Calculations on a C atom (in C5HF6O2; bonded to 3 F and C; one of 2 alike) of reacted hexafluoroacetylacetone (enol) (split into C5HF6O2 (on Hf) and H (on O)) on (-111)-oriented monoclinic HfO2 after surface hydroxylation (2.3 × 10¹⁴ terminal and 2.3 × 10¹⁴ bridging OH groups/cm²) (coverage 0.76 per nm²) with HSE06 ΔSCF on r2SCAN+rVV10 geometries (remark: its lab check passed, but had no case like this; other products may be lower) yield a C 1s binding energy (referenced to the vacuum level of the adsorbate-free surface, calibrated to one measured line) of 297.85 eV.